1. alpha-AgSbS2 [C2/c], +1.5% uniaxial deformation along [001], cell otherwise fixed: r2SCAN harmonic mean of the directional hole effective masses 0.979 m0, strain energy Es 0.748 meV per atom, tension-positive uniaxial stress 0.719 GPa
2. Y2Al3BN6 [Cm], at 1.5 GPa: r2SCAN calculated energy band gap 2.5 eV
3. CsO3Cl [R3m]: PBE+D3(BJ) calculated minimum direct energy gap 4.978 eV
4. Bi2FeAlO6 [R3], +3% uniaxial deformation along [0001], cell otherwise fixed: SCAN net spin moment 0.5 μB per atom
5. ZnSe [P63/mmc]: PBE+D3(BJ) crystallographic density Dx 6.452 g/cm3, mean nearest-neighbor separation 2.648 angstrom, lattice parameter a 3.754 angstrom, length of lattice vector c 6.090 angstrom, min. NN distance for Zn 2.648 angstrom; vs measured: ZnSe (cubic, F-43m): density 5.266 g/cm³ (300 K)
6. marcasite-type RuAs2 [Pnnm]: PBEsol harmonic mean of the directional hole effective masses 0.279 m0
7. Ga2PCl [Pmn21]: rev-vdW-DF2 crystallographic density Dx 3.742 g/cm3, mean nearest-neighbor separation 2.422 angstrom, lattice parameter a 3.589 angstrom, lattice parameter b 10.12 angstrom, length of lattice vector c 5.034 angstrom, mean bond length between the P site and its 3 nearest neighbours 2.381 angstrom
8. WMoO6 [Fm-3m], -2.4% (001) biaxial strain: PBEsol volume 13 A^3/atom
9. TaReS2Te2 [Imm2]: r2SCAN longest center-to-vertex distance in the Ta coordination polyhedron 2.399 angstrom
10. Hf2ZrS3Se3, isolated sheet, uniaxial strain εxx = +0.5%, x ∥ shortest lattice vector: PBEsol EA 5.2 eV
11. ZrTa3Si4 [Pm]: PBEsol volume 16 A^3/atom
12. WNi3GeSi3 [Pm]: MACE-MPA-0 (machine-learned potential) (remark: doubtful: it relaxed to a cell whose proportions differ from the given one's by over 8%) minimum optical phonon frequency ω_min at the Γ point (imaginary modes negative) 98.59 cm^-1